When a neutral Rb monovacancy in ordered Rb0.5Li0.5Cl in Cmcm (48-atom cell) is calculated with mTASK (remark: doubtful), the net spin moment of the cell is 1 μB.
When a Ni substitutional on vanadium in scheelite-type scandium vanadate in I41/a (1 in 4) is calculated with optB88-vdW, the net spin moment of the cell is 0.999 μB and the largest spin moment on one atom is 0.514 μB.
We ran HSE06 hybrid DFT on Ge substituting for As (site 1 of 5) in InAl3As4 in P-4m2 (3.12% Ge) (remark: doubtful) and found that its net spin moment of the cell is 1 μB.
We ran DFT (PBEsol) on a Se substitutional on Br (4-fold site) in cesium tribromide (CsBr3) in Pnma (1 in 24) and found that its net spin moment of the cell is 1 μB and its largest spin moment on one atom is 0.312 μB.
We ran r2SCAN+rVV10 on a neutral Cr monovacancy (site 2 of 3) in potassium chromium selenide (KCr5Se8) in C2/m (28-atom cell) (remark: doubtful: the moment doesn't fit the electron count, so bands are partly filled on this k-mesh) and found that its net spin moment of the cell is 24.22 μB and its largest spin moment on one atom is 3.072 μB.
When a neutral S antisite on the Ga site (next to 1 Ga, 2 S and 1 Se) in a sheet of ordered GaSe0.5S0.5 (32-atom cell) is calculated with PBEsol+D3, the net spin moment of the cell is 1 μB and the largest spin moment on one atom is 0.257 μB.
When a neutral Nb vacancy (site 1 of 2) in K3TaNb2O9 in Pm (30-atom cell) is calculated with DFT (PBEsol) (remark: doubtful: the moment doesn't fit the electron count, so bands are partly filled on this k-mesh), the net spin moment of the cell is 4.875 μB and the largest spin moment on one atom is 0.686 μB.
We ran PBEsol+SOC on a Ni substitutional on Al in magnesium aluminate (MgAl2O4) in Cmcm (1 in 20) and found that its net spin moment of the cell is 1 μB, its largest spin moment on one atom is 0.725 μB and its largest orbital moment on one atom, in size is 0.034 μB.